DFT results

polar orthorhombic (Pca21) ZrO2 with Lu on 6.25% of the cation sites and compensating vacancies on 1.56% of the O sites, (111) film at -2% biaxial strain, one quasi-random Zr30Lu2O63 cell, uniform polarization reversal with oxygen crossing the cation planes, through Pbcm / r2SCAN (remark: the same calculation in r2SCAN+rVV10 missed its lab check; real films switch at far lower fields) / intrinsic coercive field from the path's steepest slope (forward) 15.1 MV/cm / intrinsic coercive field from the path's steepest slope (backward) 13.9 MV/cm
Ca/Sn co-substituted wurtzite GaN with cation-site fractions of 4.17% Ca and 4.17% Sn, stress-free, one quasi-random Ga44Ca2Sn2N48 cell, uniform polarization reversal through the layered hexagonal structure / r²SCAN+rVV10 (remark: this method missed its lab check; real films switch at far lower fields) / intrinsic coercive field from the path's steepest slope (forward) 38.5 MV/cm / intrinsic coercive field from the path's steepest slope (backward) 38.0 MV/cm
polar orthorhombic (Pca21) Hf0.5Zr0.5O2 with Gd on 6.25% of the cation sites and compensating vacancies on 1.56% of the O sites, (001) film at +2% biaxial strain, one quasi-random Hf15Zr15Gd2O63 cell, uniform polarization reversal with oxygen crossing the cation planes, through Pbcm / r2SCAN (remark: the same calculation in r2SCAN+rVV10 missed its lab check; real films switch at far lower fields) / intrinsic coercive field from the path's steepest slope (forward) 17.0 MV/cm / intrinsic coercive field from the path's steepest slope (backward) 16.6 MV/cm
polar orthorhombic (Pca21) HfO2 with Lu on 6.25% of the cation sites and compensating vacancies on 1.56% of the O sites, (111) film at -2% biaxial strain, one quasi-random Hf30Lu2O63 cell, uniform polarization reversal through the tetragonal structure / LDA (remark: the same calculation in r2SCAN+rVV10 missed its lab check; real films switch at far lower fields) / intrinsic coercive field from the path's steepest slope (forward) 12.5 MV/cm / intrinsic coercive field from the path's steepest slope (backward) 11.3 MV/cm
Zn/Hf co-substituted wurtzite GaN with cation-site fractions of 8.33% Zn and 8.33% Hf, (0001) film at 0% biaxial strain, one quasi-random Ga40Zn4Hf4N48 cell, uniform polarization reversal through the layered hexagonal structure / PBEsol (remark: the same calculation in r2SCAN+rVV10 missed its lab check; real films switch at far lower fields) / intrinsic coercive field from the path's steepest slope (forward) 35.2 MV/cm / intrinsic coercive field from the path's steepest slope (backward) 34.8 MV/cm
non-centrosymmetric orthorhombic Pca21 HfO2 with S on 1.56% of the anion positions, stress-free, Hf32O63S cell, uniform polarization reversal with oxygen crossing the cation planes, through Pbcm / r²SCAN+rVV10 (remark: this method missed its lab check; real films switch at far lower fields) / intrinsic coercive field from the path's steepest slope (forward) 16.1 MV/cm / intrinsic coercive field from the path's steepest slope (backward) 16.1 MV/cm
O-deficient orthorhombic Pca2_1 Hf0.5Zr0.5O2 with uncompensated vacancies on 1.56% of the O sites, (111) film at -2% biaxial strain, one quasi-random Hf16Zr16O63 cell, uniform polarization reversal with oxygen crossing the cation planes, through Pbcm / PBEsol (remark: the same calculation in r2SCAN+rVV10 missed its lab check; real films switch at far lower fields) / intrinsic coercive field from the path's steepest slope (forward) 17.5 MV/cm / intrinsic coercive field from the path's steepest slope (backward) 16.0 MV/cm
Ca/Ti co-substituted wurtzite AlN with cation-site fractions of 16.7% Ca and 16.7% Ti, (0001) film at -1% biaxial strain, one quasi-random Al32Ca8Ti8N48 cell, uniform polarization reversal through the layered hexagonal structure / r²SCAN+rVV10 (remark: this method missed its lab check; real films switch at far lower fields) / intrinsic coercive field from the path's steepest slope (forward) 35.7 MV/cm / intrinsic coercive field from the path's steepest slope (backward) 34.5 MV/cm
wurtzite-phase Al0.75Sc0.25N in which arsenic occupies 2.08% of the anion positions, stress-free, one quasi-random Al36Sc12N47As cell, uniform polarization reversal through the layered hexagonal structure / LDA (remark: the same calculation in r2SCAN+rVV10 missed its lab check; real films switch at far lower fields) / intrinsic coercive field from the path's steepest slope (forward) 15.6 MV/cm / intrinsic coercive field from the path's steepest slope (backward) 15.0 MV/cm
Ca/Hf co-substituted wurtzite GaN with cation-site fractions of 16.7% Ca and 16.7% Hf, (0001) film at +2% biaxial strain, one quasi-random Ga32Ca8Hf8N48 cell, uniform polarization reversal through the layered hexagonal structure / PBEsol (remark: the same calculation in r2SCAN+rVV10 missed its lab check; real films switch at far lower fields) / intrinsic coercive field from the path's steepest slope (forward) 19.8 MV/cm / intrinsic coercive field from the path's steepest slope (backward) 19.9 MV/cm
polar orthorhombic (Pca21) ZrO2 with Nd on 6.25% of the cation sites and compensating vacancies on 1.56% of the O sites, (001) film at +2% biaxial strain, one quasi-random Zr30Nd2O63 cell, uniform polarization reversal with oxygen crossing the cation planes, through Pbcm / LDA (remark: the same calculation in r2SCAN+rVV10 missed its lab check; real films switch at far lower fields) / intrinsic coercive field from the path's steepest slope (forward) 14.1 MV/cm / intrinsic coercive field from the path's steepest slope (backward) 13.6 MV/cm
Mg/Zr co-substituted wurtzite Al0.75Sc0.25N with cation-site fractions of 4.17% Mg and 4.17% Zr, stress-free, one quasi-random Al32Sc12Zr2Mg2N48 cell, uniform polarization reversal through the layered hexagonal structure / r²SCAN+rVV10 (remark: this method missed its lab check; real films switch at far lower fields) / intrinsic coercive field from the path's steepest slope (forward) 13.2 MV/cm / intrinsic coercive field from the path's steepest slope (backward) 12.0 MV/cm
Pca2₁ HfO2 with La on 6.25% and Ta on 6.25% of the cation sites, (001) film at -2% biaxial strain, one quasi-random Hf28La2Ta2O64 cell, uniform polarization reversal with the polar and spacer layers swapping roles / LDA (remark: the same calculation in r2SCAN+rVV10 missed its lab check; real films switch at far lower fields) / intrinsic coercive field from the path's steepest slope (forward) 14.1 MV/cm / intrinsic coercive field from the path's steepest slope (backward) 15.5 MV/cm
polar orthorhombic (Pca21) Hf0.5Zr0.5O2 with La on 6.25% of the cation sites and Ta on 6.25% of the cation sites, (001) film at 0% biaxial strain, one quasi-random Hf14Zr14La2Ta2O64 cell, uniform polarization reversal with oxygen crossing the cation planes, through Pbcm / r²SCAN+rVV10 (remark: this method missed its lab check; real films switch at far lower fields) / intrinsic coercive field from the path's steepest slope (forward) 15.8 MV/cm / intrinsic coercive field from the path's steepest slope (backward) 15.3 MV/cm
polar orthorhombic (Pca21) HfO2 with Sc on 6.25% of the cation sites and compensating vacancies on 1.56% of the O sites, (111) film at +2% biaxial strain, one quasi-random Hf30Sc2O63 cell, uniform polarization reversal with oxygen crossing the cation planes, through Pbcm / r²SCAN+rVV10 (remark: this method missed its lab check; real films switch at far lower fields) / intrinsic coercive field from the path's steepest slope (forward) 19.4 MV/cm / intrinsic coercive field from the path's steepest slope (backward) 19.0 MV/cm
polar orthorhombic (Pca21) Hf0.5Zr0.5O2 with Sc on 12.5% of the cation sites and compensating vacancies on 3.12% of the O sites, (001) film at 0% biaxial strain, one quasi-random Hf14Zr14Sc4O62 cell, uniform polarization reversal with the polar and spacer layers swapping roles / r2SCAN (remark: the same calculation in r2SCAN+rVV10 missed its lab check; real films switch at far lower fields) / intrinsic coercive field from the path's steepest slope (forward) 6.6 MV/cm / intrinsic coercive field from the path's steepest slope (backward) 4.7 MV/cm
ZrO2, polar orthorhombic phase (Pca21), (011) film at +2% biaxial strain, uniform polarization reversal through the tetragonal structure / r2SCAN (remark: the same calculation in r2SCAN+rVV10 missed its lab check; real films switch at far lower fields) / intrinsic coercive field from the path's steepest slope (forward) 9.2 MV/cm / intrinsic coercive field from the path's steepest slope (backward) 9.2 MV/cm
La,Cl-codoped polar orthorhombic ZrO2 (Pca2₁) with La on 6.25% of cation sites and Cl on 3.12% of anion sites, stress-free, one quasi-random Zr30La2O62Cl2 cell, uniform polarization reversal through the tetragonal structure / LDA (remark: the same calculation in r2SCAN+rVV10 missed its lab check; real films switch at far lower fields) / intrinsic coercive field from the path's steepest slope (forward) 12.1 MV/cm / intrinsic coercive field from the path's steepest slope (backward) 10.3 MV/cm
polar orthorhombic (Pca21) HfO2 with Y on 6.25% of the cation sites and Nb on 6.25% of the cation sites, (001) film at -2% biaxial strain, one quasi-random Hf28Y2Nb2O64 cell, uniform polarization reversal with the polar and spacer layers swapping roles / PBEsol (remark: the same calculation in r2SCAN+rVV10 missed its lab check; real films switch at far lower fields) / intrinsic coercive field from the path's steepest slope (forward) 15.5 MV/cm / intrinsic coercive field from the path's steepest slope (backward) 17.3 MV/cm
wurtzite ZnO containing 8.33 at.% calcium relative to total cations, (0001) film at +3% biaxial strain, one quasi-random Zn44Ca4O48 cell, uniform polarization reversal through the layered hexagonal structure / LDA (remark: the same calculation in r2SCAN+rVV10 missed its lab check; real films switch at far lower fields) / intrinsic coercive field from the path's steepest slope (forward) 15.0 MV/cm / intrinsic coercive field from the path's steepest slope (backward) 15.0 MV/cm
non-centrosymmetric orthorhombic Pca21 Hf0.5Zr0.5O2 with Se on 6.25% of the anion positions, stress-free, one quasi-random Hf16Zr16O60Se4 cell, uniform polarization reversal with the polar and spacer layers swapping roles / PBEsol (remark: the same calculation in r2SCAN+rVV10 missed its lab check; real films switch at far lower fields) / intrinsic coercive field from the path's steepest slope (forward) 17.9 MV/cm / intrinsic coercive field from the path's steepest slope (backward) 18.0 MV/cm
polar orthorhombic (Pca21) HfO2 with Y on 6.25% of the cation sites and compensating vacancies on 1.56% of the O sites, (111) film at 0% biaxial strain, one quasi-random Hf30Y2O63 cell, uniform polarization reversal with the polar and spacer layers swapping roles / PBEsol (remark: the same calculation in r2SCAN+rVV10 missed its lab check; real films switch at far lower fields) / intrinsic coercive field from the path's steepest slope (forward) 13.7 MV/cm / intrinsic coercive field from the path's steepest slope (backward) 11.1 MV/cm
Gd,F-codoped polar orthorhombic Hf0.5Zr0.5O2 (Pca2₁) with Gd on 12.5% of cation sites and F on 6.25% of anion sites, stress-free, one quasi-random Hf14Zr14Gd4O60F4 cell, uniform polarization reversal through the tetragonal structure / PBEsol (remark: the same calculation in r2SCAN+rVV10 missed its lab check; the tetragonal structure is distorted; real films switch at far lower fields) / intrinsic coercive field from the path's steepest slope (forward) 14.9 MV/cm / intrinsic coercive field from the path's steepest slope (backward) 11.3 MV/cm
polar orthorhombic (Pca21) ZrO2 with Y on 3.12% of the cation sites and H on 1.56% of the anion sites, stress-free, one quasi-random Zr31YO63H cell, uniform polarization reversal with oxygen crossing the cation planes, through Pbcm / r2SCAN (remark: the same calculation in r2SCAN+rVV10 missed its lab check; real films switch at far lower fields) / intrinsic coercive field from the path's steepest slope (forward) 14.3 MV/cm / intrinsic coercive field from the path's steepest slope (backward) 14.3 MV/cm
polar orthorhombic (Pca21) Hf0.5Zr0.5O2 with Ca on 6.25% of the cation sites and compensating vacancies on 3.12% of the O sites, (001) film at -2% biaxial strain, one quasi-random Hf15Zr15Ca2O62 cell, uniform polarization reversal with oxygen crossing the cation planes, through Pbcm / PBEsol (remark: the same calculation in r2SCAN+rVV10 missed its lab check; real films switch at far lower fields) / intrinsic coercive field from the path's steepest slope (forward) 19.9 MV/cm / intrinsic coercive field from the path's steepest slope (backward) 20.1 MV/cm
wurtzite-phase AlN in which phosphorus occupies 2.08% of the anion positions, stress-free, Al48PN47 cell, uniform polarization reversal through the layered hexagonal structure / r2SCAN (remark: the same calculation in r2SCAN+rVV10 missed its lab check; real films switch at far lower fields) / intrinsic coercive field from the path's steepest slope (forward) 33.1 MV/cm / intrinsic coercive field from the path's steepest slope (backward) 32.9 MV/cm
Pca2₁ Hf0.5Zr0.5O2 with Y on 6.25% and Ta on 6.25% of the cation sites, (001) film at -2% biaxial strain, one quasi-random Hf14Zr14Y2Ta2O64 cell, uniform polarization reversal with oxygen crossing the cation planes, through Pbcm / r²SCAN+rVV10 (remark: this method missed its lab check; real films switch at far lower fields) / intrinsic coercive field from the path's steepest slope (forward) 18.5 MV/cm / intrinsic coercive field from the path's steepest slope (backward) 18.7 MV/cm
Ca/Zr co-substituted wurtzite AlN with cation-site fractions of 16.7% Ca and 16.7% Zr, (0001) film at 0% biaxial strain, one quasi-random Al32Ca8Zr8N48 cell, uniform polarization reversal through the layered hexagonal structure / r²SCAN+rVV10 (remark: this method missed its lab check; real films switch at far lower fields) / intrinsic coercive field from the path's steepest slope (forward) 27.4 MV/cm / intrinsic coercive field from the path's steepest slope (backward) 27.4 MV/cm
Pca2₁ ZrO2 with Zn on 3.12% and W on 3.12% of the cation sites, stress-free, one quasi-random Zr30ZnWO64 cell, uniform polarization reversal with oxygen crossing the cation planes, through Pbcm / LDA (remark: the same calculation in r2SCAN+rVV10 missed its lab check; real films switch at far lower fields) / intrinsic coercive field from the path's steepest slope (forward) 14.2 MV/cm / intrinsic coercive field from the path's steepest slope (backward) 14.2 MV/cm
N-substituted o-HfO2 (Pca2₁, polar) with N on 3.12% of anion sites and compensating vacancies on 1.56% of O sites, (001) film at -2% biaxial strain, Hf32O61N2 cell, uniform polarization reversal with oxygen crossing the cation planes, through Pbcm / r²SCAN+rVV10 (remark: this method missed its lab check; real films switch at far lower fields) / intrinsic coercive field from the path's steepest slope (forward) 22.0 MV/cm / intrinsic coercive field from the path's steepest slope (backward) 20.7 MV/cm
Li/Sc co-substituted wurtzite ZnO with cation-site fractions of 16.7% Li and 16.7% Sc, stress-free, one quasi-random Zn32Li8Sc8O48 cell, uniform polarization reversal through the layered hexagonal structure / r2SCAN (remark: the same calculation in r2SCAN+rVV10 missed its lab check; real films switch at far lower fields) / intrinsic coercive field from the path's steepest slope (forward) 6.1 MV/cm / intrinsic coercive field from the path's steepest slope (backward) 4.9 MV/cm
Al,H-codoped polar orthorhombic ZrO2 (Pca2₁) with Al on 6.25% of cation sites and H on 3.12% of anion sites, stress-free, one quasi-random Zr30Al2O62H2 cell, uniform polarization reversal with the polar and spacer layers swapping roles / r²SCAN+rVV10 (remark: this method missed its lab check; real films switch at far lower fields) / intrinsic coercive field from the path's steepest slope (forward) 8.3 MV/cm / intrinsic coercive field from the path's steepest slope (backward) 3.4 MV/cm